1. HfO2 (Pca21), C on O's site, on the O site with 4 Hf neighbours at a mean 2.18 Å, net spin 0 μB at charge +2 and 1 μB at charge +1, in a metastable form at charge +1: r2SCAN + one-dimensional multiphonon theory with HSE06 coupling (remark: it has rearranged away from the named sites; from an extrapolated curve; near or past the s-wave limit, so it only shows fast capture; such values missed their lab check badly, and real capture can be far faster) direct multiphonon-emission cross section for conduction-band electron capture at room temperature, q = +2 6.1e-14 cm²
2. aluminum nitride, scandium-hydrogen pair (Sc_Al–H_i), spin magnetic moments of 1 and 0 μB in charge states 0 and -1, respectively: HSE06 + one-dimensional multiphonon theory (remark: one charge is never the lowest (negative U); such values missed their lab check badly, and real capture can be far faster) direct multiphonon-emission cross section for conduction-band electron capture at room temperature, q = 0 1.7e-21 cm², direct multiphonon-emission cross section for conduction-band electron capture at 150 K, q = 0 6.8e-22 cm², direct multiphonon-emission cross section for conduction-band electron capture at 450 K, q = 0 9e-21 cm², C_n (300 K, direct multiphonon capture, defect charge q = 0 before capture) 3.7e-14 cm³/s, activation energy of the electron capture cross-section near 300 K, charge state 0 0.08 eV
3. rutile titanium dioxide (P4_2/mnm, No. 136), substitutional rhenium on the titanium site (Re_Ti), spin magnetic moments of 0 and 1 μB in charge states +3 and +2, respectively: HSE06 + one-dimensional multiphonon theory (remark: depends on the cell's size; the host also self-traps holes; other routes probably dominate; such values missed their lab check badly, and real capture can be far faster) direct nonradiative multiphonon hole capture cross section at room temperature, initial charge state +2 3.4e-20 cm², direct nonradiative multiphonon hole capture cross section at T = 150 K, initial charge state +2 1.9e-20 cm², direct nonradiative multiphonon hole capture cross section at T = 450 K, initial charge state +2 6.4e-20 cm², C_p (300 K, direct multiphonon capture, defect charge q = +2 before capture) 2.4e-13 cm³/s, activation energy of the hole capture cross section near 300 K for charge state +2 0.04 eV
4. β-Si3N4 (P63/m), O on N's site next to a vacancy of N, on the N site with 3 Si neighbours at a mean 1.73 Å and the N site with 3 Si neighbours at a mean 1.74 Å, net spin 0 μB at charge 0 and 1 μB at charge -1, in a metastable form at charge 0: HSE06 + one-dimensional multiphonon theory (remark: other routes probably dominate; such values missed their lab check badly, and real capture can be far faster) direct nonradiative multiphonon hole capture cross section at room temperature, initial charge state -1 3.1e-24 cm², direct nonradiative multiphonon hole capture cross section at T = 150 K, initial charge state -1 1.2e-24 cm², direct nonradiative multiphonon hole capture cross section at T = 450 K, initial charge state -1 1.4e-23 cm², C_p (300 K, direct multiphonon capture, defect charge q = -1 before capture) 3.5e-17 cm³/s, activation energy of the hole capture cross section near 300 K for charge state -1 0.07 eV
5. 4H-silicon carbide (P6_3mc, No. 186), germanium-vacancy pair (Ge_Si–V_C), Si_h–C_k site pair, total magnetization 1 μ_B (q = +1) and 0 μ_B (q = 0): DD-r2SCAN + one-dimensional multiphonon theory with HSE06 coupling (remark: a lower electronic state was found; from an extrapolated curve; other routes probably dominate; such values missed their lab check badly, and real capture can be far faster) direct multiphonon-emission cross section for conduction-band electron capture at room temperature, q = +1 3.9e-18 cm²